Computed values

r2SCAN+rVV10 predicts that Ca5Zn3 in I4/mcm has a current spin polarisation (positive for majority spin) of 0.0 %, an rms electron velocity at the Fermi level of 3.38 10⁵ m/s, a minimum plasma frequency over all directions of 2.94 eV, a resistivity scaling figure of merit ρ_0 × λ of 18.4 10⁻¹⁶ Ω m², a resistivity × electron MFP, best axis of 17.4 10⁻¹⁶ Ω m² and a worst-axis ρλ product of 20.6 10⁻¹⁶ Ω m².